CaIn2LaRh4 [P-6m2] by r2SCAN -> electrons per atom (filled shells, In 5s) 1.2, band centre from the Fermi level (filled shells, In 5s) -5.95 eV, electrons per atom (filled shells, In 5p) 2.0, band centre from the Fermi level (filled shells, In 5p) -2.70 eV
AuMgPtY [F-43m] by r2SCAN -> nearest neighbours (Mg–Pt) 2.94 Å, nearest neighbours (Y–Au) 2.94 Å, nearest neighbours (Y–Pt) 2.94 Å
NbPdTi2 [P4/mmm] by r2SCAN -> volume 16.4 Å³ per atom
CaScPt [Pnma] by r2SCAN -> formation energy -0.94 eV per atom
Pd5Sc3Zn [P63/mcm] by r2SCAN -> plasma frequency 4.50 eV, rms Fermi velocity 5.27 ×10⁵ m/s, resistivity times mean free path 13.3 ×10⁻¹⁶ Ω m², lowest plasma frequency 4.46 eV, highest plasma frequency 4.57 eV, resistivity times mean free path along best axis 13.1 ×10⁻¹⁶ Ω m²
Ag2Ba2Sn [C2/c] by r2SCAN -> absorption of a small sphere in water (400 to 700 nm) 23 μm²/μm³, absorption of a small sphere in water (700 to 1350 nm) 5.3 μm²/μm³
Ga2Ni7Sc3 [R-3m] by r2SCAN -> permittivity at 633 nm (ε1) -7.3, permittivity at 633 nm (ε2) 16
MnO8S2Sr [R-3] by r2SCAN+U -> mean Bader basin volume (Sr) 17.0 Å³, mean Bader basin volume (Mn) 10.1 Å³, mean Bader basin volume (S) 3.4 Å³, mean Bader basin volume (O) 14.0 Å³
HfO6PtSr2 [Fm-3m] by r2SCAN shifted to the HSE06 gap -> refractive index at long wavelengths 2.12, electronic permittivity 4.48, refractive index at 589 nm 2.17, Abbe number 32, onset of direct absorption at 1 per μm 4.12 eV, theoretical onset above band gap 0.38 eV
H9K2Mg3Rb [R-3m] by r2SCAN -> electron density of states mass 0.43 m_e, effective density of conduction states at 300 K 7.1e+18 per cm³, distance to the next conduction band 1.27 eV, hole mass 1.0 m_e, hole density of states mass 2.4 m_e, effective density of valence states at 300 K 9.4e+19 per cm³
HfLi2Se3 [C2/m] by r2SCAN -> hole mass (along b) 0.50 m_e, hole mass (along a) 0.51 m_e, hole mass (normal to the ab plane) 1.9 m_e
Au3In8Sr3 [C2/m] by r2SCAN -> electrons per atom (filled shells, Au 5d) 9.6, band centre from the Fermi level (filled shells, Au 5d) -4.81 eV, electrons per atom (filled shells, In 5s) 1.3, band centre from the Fermi level (filled shells, In 5s) -5.54 eV, electrons per atom (filled shells, In 5p) 2.3, band centre from the Fermi level (filled shells, In 5p) -2.85 eV
AlO4TiTl [Imm2] by r2SCAN shifted to the HSE06 gap -> onset of direct absorption at 1 per μm 5.17 eV, theoretical onset above band gap 0.62 eV, onset of direct absorption at 10 per μm 5.65 eV, direct absorption at 589 nm 0.00 per μm, efficiency of an ideal solar cell 0.5 μm thick by direct absorption 0.0 %
CrS8V4 [P63/mmc] by r2SCAN -> distance to the next valence band of its spin 0.00 eV
Ir3Ni [Pmmm], 193Ir Mössbauer spectroscopy by r2SCAN -> mean isomer shift against Ir metal 0.35 mm/s
La3Pt4Sn4 [Immm] by r2SCAN -> mean Bader basin volume (La) 21.6 Å³, mean Bader basin volume (Pt) 26.6 Å³, mean Bader basin volume (Sn) 21.0 Å³
C18H9Cl3FeI2 [P-1] by r2SCAN+rVV10 -> mean Bader charge (Fe) 0.84 e, mean Bader charge (C) -0.08 e, mean Bader charge (H) 0.08 e, mean Bader charge (I) 0.21 e, mean Bader charge (Cl) -0.20 e
Ag4LaMg [F-43m] by r2SCAN -> interband ε2 (0.5 eV) 65, interband ε2 (0.75 eV) 61, interband ε2 (1 eV) 33, interband ε2 (1.25 eV) 34, interband ε2 (1.5 eV) 29, interband ε2 (2 eV) 14
LaN4Pu2 [Cmc21] by r2SCAN -> magnetisation 0.76 T
Pd5Pt4V [C2/m] by r2SCAN -> largest spin moment within a sphere 1.17 μB
CN4Ti5 [Immm] by r2SCAN -> colour CIELAB (L*) 63, colour CIELAB (a*) 29, colour CIELAB (b*) 11, colour CIELAB (C*) 31
VMn5Ru6 [Cmmm] by r2SCAN (remark: metallic, and in good metals electrons carry most of the heat) -> bulk over shear modulus 1.89, longitudinal sound speed 6.16 km/s, transverse sound speed 3.43 km/s, mean sound speed 3.82 km/s, Debye temperature 479 K, minimum lattice thermal conductivity 1.3 W/(m K)
Bi4Ti3O12 [Pc] by r2SCAN shifted to the HSE06 gap + SOC -> refractive index at 589 nm (at 30° from c) 2.49, refractive index at 589 nm (at 20° from a) 2.50, refractive index at 589 nm (along b) 2.57; vs experimental value: Bi4Ti3O12 (phase not stated): refractive index 2.6725 (at 589 nm)
Cu2(OH)3Cl [P21/m] by r2SCAN+U+rVV10 -> formation energy -0.97 eV per atom; vs experimental value: Cu4Cl2(OH)6 (atacamite, Pnma): formation enthalpy -396.2 kcal/mol